DFT results

Task: estimate the r2SCAN+D3(BJ) result for NbPt2S4Se2 in No. 12 (pressure: 4.5 GPa).
Answer: density of states within about 0.2 eV of the Fermi energy 0.443 states/eV per atom